Simulation summary

compound	space group	system	method	remark	result
hydroxylated monoclinic ZrO₂(001) surface (7.5 bridging OH/nm²)	-	N atom (in C9H17N2Zr; bonded to 2 C and Zr) of the adsorbed product of the step O-H* + ZrCp(NMe2)3 → O-Zr(C5H5)(NMe2)2* + HNMe2, adsorption density 0.93 nm⁻²	r2SCAN on r2SCAN+rVV10 geometries	the product may have lower forms	initial-state Bader charge of N (no core hole) -1.24 e; N Bader charge (core-hole state, incl. hole charge) -1.20 e; ΔN_Bader of the adsorbate (core-hole state minus ground state, overestimates charge transfer) 0.18
bare monoclinic-phase HfO₂ (1̄11) substrate	-	C atom (in C11H10Co2O5; bonded to O and Co; one of 4 alike) of the adsorbed product of the step CCTBA → CO* + C11H10Co2O5* (CCTBA dissociates at its Co-C bond), adsorption density 0.76 nm⁻²	r2SCAN ΔSCF on r2SCAN+rVV10 geometries	its lab check passed, but had no case like this; the product may have lower forms; less sure, as electrons probably drifted into a level that the hole pulls down	EB(C 1s) (adsorbate-free surface E_vac = 0, calibrated to one experimental line) 292.60 eV
bixbyite In2O3	Ia-3	Gd on In's site, C2-symmetric In site, neutral, 1e20 defects/cm³	r2SCAN + T-matrix and Boltzmann transport	this method missed its lab check	mean phonon relaxation rate due to defect scattering at 0.5 THz 0.0068 ns⁻¹; mean phonon relaxation rate due to defect scattering at 1 THz 0.12 ns⁻¹; mean phonon relaxation rate due to defect scattering at 1.5 THz 0.86 ns⁻¹; mean phonon relaxation rate due to defect scattering at 2 THz 4.9 ns⁻¹; mean phonon relaxation rate due to defect scattering at 3 THz 29 ns⁻¹; mean phonon relaxation rate due to defect scattering at 4 THz 25 ns⁻¹
alpha-quartz silicon dioxide	-	(V_{Si} + S_{O}) complex, charge -1, spin 1/2, about C1 symmetry, nucleus: Si with 4 O at 1.62 to 1.83 Å and 1 S at 2.26 Å, 2.26 Å from the atom with the most spin	PBEsol on HSE06 geometries	this charge is never the stable one; the isotropic part lacks core polarization	²⁹Si a_iso 14.0 MHz; b(²⁹Si) (A∥ = a + 2b) -1.24 MHz
amorphous SiO2 on β-Ga2O3(001)	-	O atom (bonded to 1 Si at 1.64 Å and 2 Ga at 1.94 to 1.96 Å; 0.6 Å into the β-Ga2O3 from the interface) in a stack	r2SCAN ΔSCF on HSE06 geometries	atoms' shifts narrowly missed their lab check; one small model of the interface	shift in the oxygen 1s binding energy from its average in the interior of the beta-Ga₂O₃ 0.35 eV
aqueous [Y(SO₄)₂(H₂O)₇]⁻ ion	-	capped square antiprismatic, singlet, ligand bound by 2 sulfuryl O; ligand, in any protonation state: sulfate	ωB97M-V/SMD//B3LYP-D4 with no outer waters	-	HOMO energy -9.822 eV; lowest virtual orbital energy εL (possibly a diffuse state) 0.535 eV; solvation energy from a continuum solvent model -487.3 kJ mol⁻¹; dipole moment in the center-of-mass frame 25.96 D
NH2 adsorbed on Si/Ti-terminated Ti5Si3(0001)	-	-	RPBE//rev-vdW-DF2	the same calculation in rev-vdW-DF2 missed its lab check; the program warned about an electronic state	reaction energy of formation from gaseous NH₃ and gaseous H₂ -0.96 eV
Na adatom on free-standing single-layer 1H-MoS₂ under 4% biaxial tensile strain, with one S vacancy in the top face and one in the bottom face as close as possible	-	where the adatom comes to rest	r2SCAN+rVV10	-	q_Bader(Na) 0.89 e; Na magnetic moment (Hirshfeld) 0.01 μ_B; net spin magnetization 1 μ_B; d_min(Na–S) 3.07 Å; d_min(Na–Mo) 3.28 Å
MgO (magnesia)	-	(F_{O} + B_{Mg}) complex, charge +2, Cs symmetry, local vibrational mode: the 3rd highest of 4, mostly of atoms other than the defect's B and F	PBEsol at r2SCAN's lattice	its lab check passed, but had no case like this	harmonic wavenumber 846 cm^-1
interstitial N near the interface of amorphous SiO2 on amorphous InGaZnO4	-	1.8 Å into the amorphous InGaZnO4 from interface 2, bonded to 1 Ga + 2 O at charge +3, bonded to 1 In + 1 O + 1 Si + 1 Zn at charge -1	DFT-HSE06	one site in one model; not converged with the cell's size; this method missed its lab check	thermodynamic transition level ε(+3/+2) relative to the valence band maximum of amorphous InGaZnO₄ 1.20 eV; EC − Et (+3/+2, a-InGaZnO₄) 1.43 eV; thermodynamic transition level ε(+3/+2) relative to the valence band maximum of amorphous SiO₂ 2.36 eV; EC − Et (+3/+2, a-SiO₂) 5.11 eV
clean Si(100)-p(2×2) with buckled dimers	-	one impact of a neutral 50 eV Xe atom, 0° off-normal, 0 K slab, initial line of flight 1.79 Å from Si in the top layer and 0.84 Å from Si at z = 1.4 Å, depth z positive into the slab from the outermost host atom	r2SCAN molecular dynamics	one trajectory, not a mean	projectile nearest-neighbour distance after 1.3 fs 4.14 Å; projectile nearest-neighbour distance after 8.9 fs 3.57 Å; projectile nearest-neighbour distance after 16.5 fs 3.03 Å; projectile nearest-neighbour distance after 24.1 fs 2.58 Å; projectile nearest-neighbour distance after 31.9 fs 2.27 Å; projectile nearest-neighbour distance after 40.1 fs 2.21 Å
first intermediate in the aqueous cleavage of the Si-O bond of Si(OH)3-OB(OH)3⁻ (a cluster model of borosilicate glass) by H2F3⁻	-	3 further explicit waters, etchant at 1 mol/L, associative path; at this point: adduct	B3LYP-D4/C-PCM	continuum solvation is poor at so high a charge	distance between the central Si and the leaving O 1.655 Å; Si–F bond distance (new bond) 1.813 Å; entering group–reaction centre–leaving group bond angle 88 deg
gas-phase dissociative electron attachment e⁻ + HiPr-fmd → iPr-fmd⁻ + H	-	parent molecule: N,N'-diisopropylformamidine	CCSD(T)//ωB97X-D3(BJ)	not checked against measurements	thermochemical threshold Eth(0 K) 2.04 eV
InGaZnO₄ (amorphous, quench rate = 270 K/ps)	-	O atom (neighbours Ga at 1.81 Å (which has 4 O), In at 2.09 Å (6 O), In at 2.14 Å (6 O)), pristine structure from quench run 6, 1 eV line broadening, absolute energy scale set by the measured peak of ZnO	r2SCAN with a full core hole	such values missed their lab check; a learned potential made the glass	oxygen K-edge XAS onset (0.25 Mb cross-section threshold) 532.25 eV; absorption-weighted mean photon energy ⟨E⟩ at the O K edge from 528 to 548 eV 538.42 eV; location of the 1st of 2 maxima in the O K-edge absorption cross-section 534.4 eV; E_peak (O K-edge XAS, 2nd of 2 peaks) 539.4 eV
RuCp2 adsorbed on Ru(10-15) precovered with 8.9 NH per nm²	-	A = 1.69 nm²	r2SCAN+rVV10//rev-vdW-DF2	the same calculation in rev-vdW-DF2 missed its lab check on clean surfaces; an adsorbed state may be short-lived; it binds differently on the clean surface	E_ads − E_ads(clean surface), positive if weaker 2.74 eV
gaseous As(NH2)(NHtBu)2	-	name: aminobis(tert-butylamino)arsine	binary-encounter-Bethe (BEB) theory on Hartree-Fock orbitals with an ωB97M-V threshold	this method missed its lab check	maximum total ionisation cross section by electron impact 31.4 Å²
the reaction AlHF* → AlH* + F* on Al-terminated Ni2Al3(10-11)	-	-	harmonic transition-state theory on rev-vdW-DF2	this method missed its lab check on barriers	log10 k_fwd (s⁻¹) at 200 °C 9.3; log10 k_fwd (s⁻¹) at 300 °C 9.9; log10 k_fwd (s⁻¹) at 400 °C 10.3; 300 °C reverse rate constant per site at unit coverages, log10(k/s⁻¹) 8.4
amorphous Ga-Zn oxide (Ga:Zn = 1:5)	-	Zn atom (bonded to 5 O; to 4 O without the defect; 2.51 Å from the defect) at interstitial H (charge +1; as a hydroxyl; nearest metals Zn at 2.4 Å, Zn at 2.4 Å, Zn at 2.5 Å, Zn at 2.5 Å and Zn at 2.7 Å)	DFT-r2SCAN	such values missed their lab check; a learned potential made the glass	⁶⁷Zn C_Q -20.0 MHz; asymmetry ηQ of the quadrupole coupling tensor 0.73
amorphous oxide of In and Zn in the atomic ratio 1:5	-	O atom (bonded to 2 In and 2 Zn; 2.85 Å from the defect) at an O vacancy (charge 0; the missing O was bonded to 4 Zn; nearest metals Zn at 1.6 Å, Zn at 1.7 Å, Zn at 1.8 Å, Zn at 2.5 Å and In at 3.0 Å)	DFT-r2SCAN	not checked against measurements; a learned potential made the glass; it may ionize in a larger cell; with the core hole its sign may differ	O 1s binding energy shift in the initial-state approximation, relative to the O mean in the pristine film 0.05 eV; O 1s binding energy shift in the initial-state approximation, relative to the same atom without the defect 0.10 eV
hydroxylated wurtzite ZnO(10-10), with 3.0 terminal OH, 3.0 bridging OH and 3.0 H2O per nm²	-	C atom (in C8H24N4Ta; bonded to 3 H and N; one of 8 alike) of the adsorbed product of the step O-H* + Ta(NMe2)5 → O-Ta(NMe2)4* + HNMe2, coverage 0.75 per nm²	HSE06 ΔSCF on r2SCAN+rVV10 geometries	not checked against measurements; the product may have lower forms	C 1s XPS binding-energy shift relative to C bonded to 3 H and N in gas-phase pentakis(dimethylamino)tantalum -0.78 eV
boron outdiffusion at the iridium (100) surface	-	1.7 × 10¹⁴ B atoms/cm², migration from the most favorable site 2.15–4.3 Å deep to the most favorable one no deeper than 2.15 Å	BEEF-vdW on rescaled rev-vdW-DF2 geometries	not checked against measurements; the real surface reconstructs, unlike this one; the saddle leads to a state with a displaced host atom; not the effective barrier, as the route passes a lower minimum that would trap the atom	saddle-point energy relative to the initial site, ZPE not included 1.69 eV
Si on Ga's site with added H near the interface of Al2O3 on GaN(0001)	-	in the GaN, 3.5 Å away from interface 1 with Al₂O₃, gallium face (0001)	DFT-HSE06	one site in one model; one charge is only metastable; the passivant doesn't stay bonded at the defect; its depth differs with its charge; this method missed its lab check	Fermi level position above the GaN VBM where the stable charge state changes between +2 and +1 3.83 eV
GaN (gallium(III) nitride)	-	point defect Be_{Ga}, charge state -1, C_3v symmetry	RPBE at r2SCAN's lattice	-	mean Be–N distance (defect Be to 4 N neighbours) 1.807 Å
cubic GaAs (gallium(III) arsenide)	F4̄3m, No. 216	C dopant on the Ga sublattice at the As-core Lomer dislocation (pure edge), Burgers vector 1/2⟨110⟩, line along ⟨110⟩, glide plane (001), core structure: 5/7 ring, one defect per 16.0 Å of line	DFT-r2SCAN	the crystal between the cell's cores is strongly sheared	shortest interatomic distance to C at the core in charge state +1 2.05 Å; q_Löwdin(C) at the dislocation core, defect charge q = +1 -0.48 e; distance r from the core center, most stable site, charge state +1 5.6 Å; ΔV/V (Voronoi) of its most favorable site in the clean core (q = +1) -8.6 %